Computed values

formula	space group	case	method	remark	result
NaLi$_{2}$As	#225	-	PBEsol	-	lowest optical phonon at the zone centre (negative if imaginary) 156.2 cm⁻¹; mean electronic relative permittivity 7.945; long-wavelength refractive index (mean over directions) 2.819; birefringence (extraordinary less ordinary index) 0.000
Au$_{2}$Cu$_{2}$SnSb	#160	-	PBEsol	-	lowest optical phonon at the zone centre (negative if imaginary) 46.41 cm⁻¹
GaSeI	C2/m	-	HSE06+D3	-	lowest optical phonon at the zone centre (negative if imaginary) 26.68 cm⁻¹
vanadium digermanide (VGe$_{2}$)	#139	strained +1.8% in shear between [001] and [110]	HSE06	-	lowest optical phonon at the zone centre (negative if imaginary) 169.5 cm⁻¹
Ba2RuAlO6	Fm-3m	-	PBEsol	not the ground state	lowest optical phonon at the zone centre (negative if imaginary) 136.6 cm⁻¹
KInO$_{2}$	#194	under biaxial strain of +2% in the (11-20) plane	PBEsol	-	lowest optical phonon at the zone centre (negative if imaginary) 47.33 cm⁻¹; mean electronic relative permittivity 3.980; long-wavelength refractive index (mean over directions) 1.995
RbBiSe$_{2}$	#166	-	PBEsol	-	lowest optical phonon at the zone centre (negative if imaginary) 56.23 cm⁻¹; mean electronic relative permittivity 9.280; mean lattice thermal conductivity at 300 K 1.609 W/(m K); lattice thermal conductivity across the c axis at 300 K 1.776 W/(m K); lattice thermal conductivity along the c axis at 300 K 1.275 W/(m K); mean lattice thermal conductivity at 300 K with a single isotope of each element 1.615 W/(m K)
Mg$_{3}$Sc$_{2}$Fe	#123	-	AM05	-	lowest optical phonon at the zone centre (negative if imaginary) 101.1 cm⁻¹
NbW4Mo	C2/m	at 6 GPa	r2SCAN	-	lowest optical phonon at the zone centre (negative if imaginary) 153.9 cm⁻¹
CoRuF$_{6}$	#148	under an applied pressure of 3 GPa	PBEsol	-	lowest optical phonon at the zone centre (negative if imaginary) 152.1 cm⁻¹
HfIr$_{2}$Si$_{2}$	#139	lattice fixed to that of HfNi$_{2}$Si$_{2}$	r2SCAN	-	lowest optical phonon at the zone centre (negative if imaginary) 111.6 cm⁻¹
cubic tantalum carbide	-	under biaxial strain of -1% in the (110) plane	PBEsol	-	lowest optical phonon at the zone centre (negative if imaginary) 564.2 cm⁻¹
PbSiO4	C2221	-	PBEsol	-	lowest optical phonon at the zone centre (negative if imaginary) 42.65 cm⁻¹
In$_{3}$GaP$_{2}$Sb$_{2}$	#5	under biaxial strain of +3% in the (100) plane	r2SCAN	-	lowest optical phonon at the zone centre (negative if imaginary) 56.50 cm⁻¹
ordered MgS$_{0.5}$Te$_{0.5}$	#156	-	CHGNet 0.3.0 (machine-learned potential)	-	lowest optical phonon at the zone centre (negative if imaginary) 22.12 cm⁻¹
TiMoTe4	P-6m2	-	r2SCAN+rVV10	-	lowest optical phonon at the zone centre (negative if imaginary) 21.89 cm⁻¹
BaMg$_{2}$P$_{2}$O$_{8}$	#147	-	MACE-MPA-0 (machine-learned potential)	-	lowest optical phonon at the zone centre (negative if imaginary) 66.34 cm⁻¹
Mo$_{2}$W$_{2}$Se$_{7}$S	#8	[001] axis strained uniaxially by -1%	r2SCAN+D3(BJ)	-	lowest optical phonon at the zone centre (negative if imaginary) 24.63 cm⁻¹
ordered In$_{0.5}$Al$_{0.5}$Bi	#115	-	PBEsol	-	lowest optical phonon at the zone centre (negative if imaginary) 25.36 cm⁻¹
SnZrI$_{6}$	#148	-	HSEsol	-	lowest optical phonon at the zone centre (negative if imaginary) 29.24 cm⁻¹
Pb$_{6}$SnSe$_{7}$	#166	-	PET-MAD-S 1.6 (machine-learned potential)	-	lowest optical phonon at the zone centre (negative if imaginary) 19.47 cm⁻¹
In$_{2}$PdNi	#123	strained +4.5% in shear between [001] and [100]	HSEsol	-	lowest optical phonon at the zone centre (negative if imaginary) 57.12 cm⁻¹
Mg3HgS4	P-43m	-	vdW-DF-cx	-	lowest optical phonon at the zone centre (negative if imaginary) 56.44 cm⁻¹
AgBa$_{2}$ReO$_{6}$	#225	-	PBEsol	doubtful: two programs disagree under PBEsol	lowest optical phonon at the zone centre (negative if imaginary) -186.5 cm⁻¹